Calculated properties

InAl2AsSb2 (space group P3m1) / DFT-r2SCAN / density 4.646 g/cm³ / mean distance to the nearest neighbour 2.634 Å / lattice constant a 4.336 Å / lattice constant c 10.70 Å / mean distance from the Al site to its 4 nearest neighbours 2.637 Å
YZrCu2 (space group Fm-3m) / DFT-r2SCAN / density 6.737 g/cm³ / mean distance to the nearest neighbour 2.908 Å / lattice constant a 6.716 Å / mean distance from the Cu site to its 8 nearest neighbours 2.908 Å
InAl3N3As (space group P3m1) / DFT-r2SCAN / density 4.544 g/cm³ / mean distance to the nearest neighbour 1.997 Å / lattice constant a 3.401 Å / lattice constant c 11.41 Å / mean distance from the N site to its 4 nearest neighbours 2.039 Å
KGaS3 (space group Cmc21) / DFT-PBEsol / density 2.783 g/cm³ / mean distance to the nearest neighbour 2.411 Å / lattice constant a 6.586 Å / lattice constant b 10.73 Å / lattice constant c 6.924 Å / mean distance from the Ga site to its 2 nearest neighbours 2.568 Å
AlSbO4 (space group P21) / DFT-HSE06 / density 2.940 g/cm³ / mean distance to the nearest neighbour 1.756 Å / lattice constant a 5.458 Å / lattice constant b 9.212 Å / lattice constant c 5.498 Å / β of the conventional cell 119.6 °
BaAs2N (space group C2/m) / DFT-r2SCAN / density 5.361 g/cm³ / mean distance to the nearest neighbour 2.128 Å / lattice constant a 11.40 Å / lattice constant b 7.765 Å / lattice constant c 4.590 Å / β of the conventional cell 113.3 °
BaGaGe (space group P-6m2) / DFT-r2SCAN / density 5.580 g/cm³ / mean distance to the nearest neighbour 2.859 Å / lattice constant a 4.327 Å / lattice constant c 5.133 Å / mean distance from the Ga site to its 3 nearest neighbours 2.498 Å
intermetallic Ta5W4 (space group P-3m1) / DFT-r2SCAN / density 17.87 g/cm³ / mean distance to the nearest neighbour 2.734 Å / lattice constant a 4.589 Å / lattice constant c 8.359 Å / mean distance from the Ta site to its 8 nearest neighbours 2.813 Å
YbNi4Zn (space group F-43m) / DFT-PBEsol / density 10.12 g/cm³ / mean distance to the nearest neighbour 2.520 Å
Al4P2AsSb (space group P-42m) / DFT-r2SCAN / density 3.289 g/cm³ / mean distance to the nearest neighbour 2.441 Å / lattice constant a 5.696 Å / lattice constant c 5.704 Å / mean distance from the Al site to its 4 nearest neighbours 2.470 Å
magnesium zinc telluride MgZn2Te3 (space group Cmc2_1) / DFT-r2SCAN / density 4.914 g/cm³ / mean distance to the nearest neighbour 2.675 Å / lattice constant a 13.21 Å / lattice constant b 7.627 Å / lattice constant c 7.214 Å / mean distance from the Te site to its 4 nearest neighbours 2.701 Å
B2 CdO / DFT-r2SCAN / density 8.744 g/cm³ / mean distance to the nearest neighbour 2.511 Å / lattice constant a 2.900 Å / shortest distance from Cd to another atom 2.511 Å; vs experiment: CdO (monteponite, Fm-3m): density = 8.2386 g/cm³ (X-ray)
CdI2-type SiS2 / r²SCAN+D3(BJ) / density 2.828 g/cm³ / mean distance to the nearest neighbour 2.299 Å / lattice constant a 3.272 Å / lattice constant c 5.839 Å / shortest distance from Si to another atom 2.299 Å; vs experiment: SiS2 (orthorhombic, Ibam): density = 2.02 g/cm³
indium gallium nitride In2Ga5N7 (space group R3m) / DFT-r2SCAN / density 6.399 g/cm³ / mean distance to the nearest neighbour 1.974 Å / lattice constant a 3.275 Å / lattice constant c 56.68 Å / mean distance from the N site to its 4 nearest neighbours 2.014 Å
YMn2Cd (space group R3m) / DFT-PBEsol (remark: doubtful) / density 6.905 g/cm³ / mean distance to the nearest neighbour 2.573 Å / lattice constant a 4.011 Å / lattice constant c 16.11 Å / mean distance from the Cd site to its 6 nearest neighbours 2.704 Å
Mg4Se3S (space group P6_3mc) / DFT-r2SCAN / density 3.012 g/cm³ / mean distance to the nearest neighbour 2.497 Å / lattice constant a 8.334 Å / lattice constant c 6.713 Å / mean distance from Se to its 4 nearest neighbours 2.567 Å / mean distance from S to its 4 nearest neighbours 2.462 Å
cesium lead oxide Cs2Pb2O3 (space group R-3m) / DFT-r2SCAN / density 6.310 g/cm³ / mean distance to the nearest neighbour 2.472 Å / lattice constant a 6.464 Å / lattice constant c 15.89 Å / mean distance from the Pb site to its 3 nearest neighbours 2.167 Å
cubic BaF2, input structure in space group C2/m / DFT-r2SCAN / density 4.918 g/cm³ / mean distance to the nearest neighbour 2.679 Å / lattice constant a 6.187 Å / shortest distance from Ba to another atom 2.679 Å; vs experiment: density = 4.89 g/cm³ (undoped), a = 6.2 Å (cubic, 300 K)
sodium titanium chromium telluride Na2TiCrTe4 (space group P2/m) / DFT-r2SCAN / density 5.058 g/cm³ / mean distance to the nearest neighbour 2.908 Å / lattice constant a 7.128 Å / lattice constant b 4.093 Å / lattice constant c 7.753 Å / β of the conventional cell 107.8 °
lutetium titanium nitride LuTiN2 (space group R-3m) / DFT-r2SCAN / density 9.335 g/cm³ / mean distance to the nearest neighbour 2.202 Å / lattice constant a 3.152 Å / lattice constant c 15.56 Å / mean distance from the Lu site to its 6 nearest neighbours 2.306 Å
Sn2PtWS3Se5 (space group Pm) / rVV10 / density 6.355 g/cm³ / mean distance to the nearest neighbour 2.523 Å / lattice constant a 5.610 Å / lattice constant b 3.720 Å / lattice constant c 13.88 Å / β of the conventional cell 92.87 °
Cs2Be2Br3Cl3 (space group P1) / DFT-r2SCAN / density 3.281 g/cm³ / mean distance to the nearest neighbour 2.391 Å / lattice constant a 5.856 Å / lattice constant b 7.466 Å / lattice constant c 7.487 Å / mean distance from Cl to its nearest neighbour 2.037 Å
magnesium tin oxide MgSnO3 (space group P2_1/m) / HSE06+D3 / density 4.658 g/cm³ / mean distance to the nearest neighbour 1.962 Å / lattice constant a 5.701 Å / lattice constant b 3.235 Å / lattice constant c 7.778 Å / β of the conventional cell 108.3 °
Zn5TeSe4 (space group Immm) / DFT-r2SCAN / density 6.471 g/cm³ / mean distance to the nearest neighbour 2.614 Å / lattice constant a 3.774 Å / lattice constant b 5.437 Å / lattice constant c 19.27 Å / mean distance from the Zn site to its 6 nearest neighbours 2.707 Å